First-principles data

| crystal | space group | method | maximum site-projected spin moment [μ_B] |
|---|---|---|---|
| TaMoIn6 | No. 123 | PBE+rVV10L | 1.018 |